crystal; case; functional; remark; log10 of the reverse rate constant in s⁻¹ at 300 °C, per site at unit coverages
reaction HI* → H* + I* on Ru(0001) precovered with 0.6 cymene per nm²; 1.59 nm² cell, cymene: p-cymene; harmonic transition-state theory on optB88-vdW//rev-vdW-DF2; "the same calculation in rev-vdW-DF2 missed its lab check on clean surfaces' barriers; the path may rise further; only an estimate, as no saddle converged"; -6.7